{"formula": "bare Mo(110) versus 4H-SiC(0001), with one OH on each top Si atom", "case": "initial uptake of MoO2Cl2 with no inhibitor, at 10 Pa precursor", "xc": "transition-state theory on rev-vdW-DF2//r2SCAN+rVV10 (no better than guessing on published processes)", "remark": "this method missed its lab check on sticking probabilities; first steps on ideal surfaces, not a film's selectivity; this approach missed its lab check on selectivity; uptake on Mo(110) may be too high; uptake on hydroxylated SiC is rough", "decades of uptake selectivity, Mo(110) over hydroxylated SiC, at 250 °C": 9.8, "decades of uptake selectivity, Mo(110) over hydroxylated SiC, at 400 °C": 9.0, "decades of uptake selectivity, Mo(110) over hydroxylated SiC, at 550 °C": 8.4}